water interstitial (H2O or 2 OH) in amorphous In-Ga-Zn oxide of atomic ratio In:Ga:Zn = 3:2:1, at a site beside a void where it rests at charge 0 as two hydroxyls, with O bonded to Ga at 1.88 Å, In at 2.24 Å, and O bonded to Ga at 1.98 Å, In at 2.19 Å, In at 2.37 Å, Fermi level at the conduction band minimum, against water vapour / r²SCAN (remark: a learned potential made the glass; not checked against measurements, and a related check on crystals missed; without dispersion; one site in one model) / formation energy at charge 0 -1.27 eV
bare RuAl(110), surface Ru atom (bonded to 6 Al and 4 Ru, and to O and C of the adsorbate; 0.1 Å above the adsorbate-free surface's top heavy atom; one of 2 alike) beside reacted tricarbonyl(2,3-dimethylbutadiene)ruthenium (split into C8H10O2Ru (on Al and Ru) and CO (on Ru)), coverage 1.00 per nm² / r²SCAN ΔSCF on r²SCAN+rVV10 geometries (remark: its lab check passed, but had no case like this; its calibration, in a metal, may not carry over; other products may be lower) / Fermi-referenced Ru 3d5/2 XPS binding energy calibrated to a single measured peak 278.87 eV
an isolated pair of neutral Ni and Ge atoms, lowest electronic state found, spin-unrestricted / scalar-relativistic r²SCAN / expectation value of S² at a separation of 1.2 Å 2.01 / expectation value of S² at a separation of 1.3 Å 2.01 / expectation value of S² at a separation of 1.4 Å 0.00 / expectation value of S² at a separation of 1.5 Å 0.00 / expectation value of S² at a separation of 1.6 Å 0.00 / expectation value of S² at a separation of 1.8 Å 0.00
P42/nmc tetragonal Hf0.5Zr0.5O2, Ba on 3.12% of cation sites, compensating O vacancies on 1.56% of O sites, ε_xx = ε_yy = -1% referred to the polar phase's (111) plane, this phase's own lowest-energy orientation, one SQS realization, Zr16Hf15BaO63 / r²SCAN+rVV10 (remark: the tetragonal cell is distorted, and is tetragonal only on average) / crystallographic density 8.153 g/cm^3 / effective polar-mode frequency 266 cm^-1
clean cobalt (0001) surface, reaction MoO2Cl2 → MoOCl2* + O* at a full inhibitor layer of (dimethylamino)trimethylsilane (bound by SiMe3(NMe2) → SiC5H14N* + ½ H2; 2.0 per nm²), cell footprint 1.47 nm² / rev-vdW-DF2//r²SCAN+rVV10 (remark: not checked against measurements; its electronic state is in doubt) / E_TS relative to the separated reactants -1.47 eV / activation barrier from the adsorbed state 0.90 eV / shift of the transition-state energy by the inhibitor, inhibited less uninhibited surface, each at its best site -0.01 eV
2H-MoSe2 (space group P63/mmc) with V replacing 3.12% of the Mo atoms (5.0×10²⁰ cm⁻³), bulk layered host at its undoped r2SCAN+rVV10 lattice constants, regularly spaced neutral dopants, without spin-orbit effects / TASK on r²SCAN+rVV10 geometries (remark: the same calculation in HSE06 missed its lab check; the sampled k-points may miss some valleys) / m*_h,opt of the undoped host at matched carrier density with jellium compensation 0.950 m₀ / unscreened Drude plasma frequency of the pure host with equivalent jellium-compensated hole doping 0.856 eV
Ca/Ti co-substituted wurtzite GaN with cation-site fractions of 12.5% Ca and 12.5% Ti, 0 GPa, Ga36Ca6Ti6N48 quasirandom supercell, single configuration / r²SCAN+rVV10 / average Born dynamical charge of Ga transverse to the c axis 2.73 e / mean BEC of Ga along c 2.83 e / average Born dynamical charge of Ti transverse to the c axis 3.46 e / mean BEC of Ti along c 3.74 e / average Born dynamical charge of Ca transverse to the c axis 2.19 e / mean BEC of Ca along c 2.32 e
dissociation of adsorbed CH2OH into adsorbed HCHO and an adsorbed H atom on Al-terminated γ-TiAl(110) / rev-vdW-DF2 (remark: this method missed its lab check) / E_a from the adsorbed reactant 0.51 eV
amorphous InGaZnO4 (cooled at 270 K/ps), In atom (bonded to 6 O; 3.04 Å from the defect) at an O vacancy holding two H (charge 0; as two H on metals; the missing O was bonded to 1 In, 1 Ga and 2 Zn; nearest metals Ga at 1.9 Å, Zn at 2.1 Å, Zn at 3.1 Å, In at 3.3 Å and In at 3.4 Å) / HSE06 on r²SCAN geometries (remark: such values missed their lab check, which had only other elements; a learned potential made the glass; includes a lasting rearrangement of the glass) / ¹¹⁵In C_Q 110 MHz
zinc oxide ZnO, B substitutional on Zn, q = +1, n_def = 1 × 10²⁰ cm⁻³, no scattering by free carriers / HSE06 (partly with r²SCAN force constants) + T-matrix and Boltzmann transport (remark: the same calculation in r2SCAN missed its lab check on dopants that give free carriers) / mode-averaged phonon scattering rate at 1.5 THz due solely to defect-induced mass disorder 0.47 ns⁻¹ / mode-averaged phonon scattering rate at 2 THz due solely to defect-induced mass disorder 1.4 ns⁻¹ / mode-averaged phonon scattering rate at 3 THz due solely to defect-induced mass disorder 8.3 ns⁻¹ / mode-averaged phonon scattering rate at 4 THz due solely to defect-induced mass disorder 28 ns⁻¹
gaseous RuH2(CO)3⁻, doublet, anion of: tricarbonyldihydridoruthenium / ωB97X-D3(BJ) / net atomic charge of ruthenium in the Hirshfeld scheme 0.01 e / lowest Hirshfeld partial charge on any H atom -0.15 e / most positive stockholder (Hirshfeld) charge of any H atom -0.12 e / charge per CO ligand (Hirshfeld) -0.25 e / Hirshfeld spin population ρ_spin(Ru) 0.40 / min. Hirshfeld spin on one H atom 0.01
amorphous In-Ga-Zn-O (In:Ga:Zn = 10:1:1), O atom (bonded to 3 In and 1 Zn; 3.81 Å from the defect) at an O vacancy holding two H (charge +2; as one H on metal and a hydroxyl; the missing O was bonded to 3 In; nearest metals In at 1.8 Å, In at 2.3 Å, In at 2.3 Å, In at 3.2 Å and In at 3.6 Å) / r²SCAN (remark: not checked against measurements; a learned potential made the glass; without the cell's charged background, about 0.2 eV higher per unit of positive charge; with the core hole its sign may differ) / initial-state O 1s binding energy relative to the average for oxygen in the defect-free film 0.09 eV / defect-induced initial-state shift in the O 1s binding energy of the same atom 0.06 eV
reaction AlH(CH3)2* + CuCl* → AlH(CH3)2Cl* + Cu* on the Al-terminated θ-CuAl2(001) surface / harmonic transition-state theory on rev-vdW-DF2 (remark: this method missed its lab check on barriers; no saddle, as the path falls straight to the products) / log10 of the forward rate constant in s⁻¹ at 200 °C, per site at unit coverages 8.2 / log10 of the forward rate constant in s⁻¹ at 300 °C, per site at unit coverages 8.8 / log10 of the forward rate constant in s⁻¹ at 400 °C, per site at unit coverages 9.2
Si adatom on the mixed Os/Si-terminated OsSi(110) surface (CsCl structure), unreconstructed / r²SCAN + transition-state theory with r²SCAN vibrations (remark: this method missed its lab check on pure metals' adatoms; this ideal face wouldn't be stable in equilibrium; uses lower magnetic states in which it wasn't relaxed) / log10 of the defect diffusion coefficient along [001] in cm²/s at 300 °C -9.3
the gas-phase reaction SnH3Et → SnH2Et + H / PBE0-D3(BJ) / bond dissociation enthalpy, ΔH_298 305.7 kJ/mol / reaction entropy change at 298 K, 1 bar 117 J/(mol K)
threefold-coordinated Si atom with one dangling bond and three N neighbours, near the interface between Si3N4 and the polar faces of Al0.25Ga0.75N, 1.0 Å into the amorphous Si3N4 from interface 2, the N face, (000-1), of Al0.25Ga0.75N against Si3N4, total charge 0, reaction: Si• + HF → Si-F + H / RPBE (remark: one path at one site in one model; the released atom ends up bonded, not free; not checked against measurements) / ΔE of reaction, isolated reactants to isolated products -0.21 eV
indium gallium oxide (amorphous, 1 In per 1 Ga), O atom (bonded to 1 In and 2 Ga; 3.20 Å from the defect) at an O vacancy (charge 0; the missing O was bonded to 1 In and 2 Ga; nearest metals Ga at 1.6 Å, In at 2.2 Å, Ga at 3.1 Å, Ga at 3.7 Å and In at 3.8 Å) / r²SCAN (remark: not checked against measurements; a learned potential made the glass; with the core hole its sign may differ) / initial-state O 1s binding energy relative to the average for oxygen in the defect-free film -0.01 eV / defect-induced initial-state shift in the O 1s binding energy of the same atom 0.01 eV
tetragonal ZrCuSi2 (P4/nmm) / r²SCAN + Boltzmann transport with electron-phonon scattering (remark: this method missed its lab check) / electron-phonon resistivity at 295 K along [100] 19.1 μΩ cm / ρ_ph along the c axis at 295 K 34.8 μΩ cm / phonon-limited electrical resistivity at 295 K from the direction-averaged conductivity 22.4 μΩ cm / electron mean free path λ at 295 K, from the ρλ product and the phonon-limited resistivity 6.81 nm
Ag on the Mo site at the (112)[1-10] symmetric tilt grain boundary in C11b MoSi2, solute coverage of one atom per 0.82 nm² / r²SCAN (remark: not checked against measurements) / ΔW_sep per solute atom (Rice-Wang), solute at the most stable site of either fracture surface, negative for embrittlement -2.37 eV / ΔW_sep (solute at its lowest-energy fracture-surface site) -0.46 J/m2 / solute segregation energy to the free surface of MoSi2, substitutional bulk reference, most favourable site on either fracture surface (negative favours segregation) -3.27 eV
non-crystalline In2O3, O atom (bonded to 3 In; 2.81 Å from the defect) at interstitial H (charge -1; as a hydroxyl; nearest metals In at 2.6 Å, In at 2.7 Å, In at 3.0 Å, In at 3.1 Å and In at 3.2 Å) / HSE06 on r²SCAN geometries (remark: such values missed their lab check; a learned potential made the glass; it may ionize in a larger cell; metals trap two of the electrons, and in HSE06 such forms are almost never as stable as charge +1; includes a lasting rearrangement of the glass) / ¹⁷O quadrupolar coupling constant C_Q 5.65 MHz
water-induced Si–N bond scission in aqueous Si(CH2SiH3)(OH)2-NHSiH3 (a molecular model of SiCN), model with 3 extra explicit waters, reacting directly in pure water without forming an adduct / ωB97M-V/C-PCM//B3LYP-D4 (remark: this method missed its lab check) / G_rel of the reactant complex (RC) at 25 °C, with the infinitely separated reactants set to zero 14.5 kJ/mol / relative Gibbs energy of the TS at 25 °C (Si-O formation, Si-N cleavage and 3 H transfers, separated reactants = 0) 103.6 kJ/mol / ΔG(separated reactants → product complex) at 25 °C -17.5 kJ/mol
the gas-phase reaction Sn(SiH3)Cl3 → Sn(SiH3)Cl2 + Cl / r²SCAN-D4//PBE0-D3(BJ) / bond dissociation enthalpy, ΔH_298 354.6 kJ/mol
B in place of one Si atom in the top plane of the Si-terminated MnP-type RhSi(011) surface, indexed with b < a < c / BEEF-vdW on rescaled rev-vdW-DF2 geometries (remark: the same calculation in rev-vdW-DF2 missed its lab check on pure metals) / B-on-Si defect formation energy E_f (chemical potentials: gas-phase BH3 − 3/2 H2 for B, elemental solid for Si) 0.38 eV / segregation energy ΔE_seg referenced to a like site 4.2 Å beneath the surface (negative values favour this site) -0.61 eV
amorphous TiO2 surface with an OH density of 4.1 nm⁻², reaction O-[C3H9Si]* + Ru(EtCp)2 → O-Ru(EtCp)* + [C3H9Si]EtCp (Ru(EtCp)2 = bis(ethylcyclopentadienyl)ruthenium) at a full inhibitor layer of (dimethylamino)trimethylsilane (bound by SiMe3(NMe2) + H* → SiC3H9* + C2H7N; 3.4 per nm²), in-plane cell area 1.46 nm², pressure of the gas 10 Pa / transition-state theory on ωB97M-V//r²SCAN+rVV10 (remark: not checked against measurements; one patch of a glass that a learned potential made; with estimated vibrations) / Arrhenius activation energy for desorption of the gaseous product at 250 °C 1.07 eV / log10 of the first-order rate constant for desorption of the gaseous product in s⁻¹ at 250 °C 7.8